Computed values

| Formula | Case | Method | Remark | ΔE vs. 0.5 SrTiO3 (perovskite) + 0.5 BaTiO3 (perovskite) [meV per formula unit] |
|---|---|---|---|---|
| a (001) superlattice of perovskite SrTiO3 and BaTiO3 | 1 and 1 cation planes in turn, stress-free | r2SCAN+rVV10 | not checked against measurements | 11.5 |